Calculated properties

formula	symmetry	case	method	machine learning force field (MLFF) energy of nondissociative CH4 adsorption at MLFF-relaxed geometries [eV]
orthorhombic Pt4AuZn(131) surface	Cmmm, orthorhombic	-	PET-MAD	-0.22
B2 cobalt aluminide(110) surface	-	-	PET-MAD	-0.05
hexagonal ScFeGe(11-21) surface	P-62m, hexagonal	-	PET-MAD	-0.54
Pd5GaP	P4/mmm	(112) surface	PET-MAD	-0.19
Ca2Mn3O8	C2/m	(31-1) surface	PET-MAD	-0.30
tetragonal Pd4Cu3Si(114) surface	I4/mmm, tetragonal	-	PET-MAD	-0.19
tetragonal PbCeV2O8(100) surface	I-4m2, tetragonal	-	PET-MAD	-0.58